First-principles data

tetragonal Ba$_{5}$Sr$_{4}$ (No. 139) by DFT (r2SCAN) -> lattice parameter a 14.77 Å, c 5.017 Å
trigonal Mn$_{2}$Fe$_{3}$Al$_{4}$ (No. 164) by DFT-PBEsol -> lattice parameter a 4.075 Å, c 7.405 Å, crystallographic density D$_{x}$ 6.008 g/cm3, mean NN distance 2.391 Å, minimum distance between any two atoms 2.330 Å